Calculated properties

In the lab, MoP (P-6m2) shows a density of 7.34 g/cm³. r²SCAN predicts that MoP in P-6m2 has a volumetric mass density of 7.31 g/cc, a cohesive energy of 5.21 eV/atom and a DOS at EF of 0.368 per eV per atom.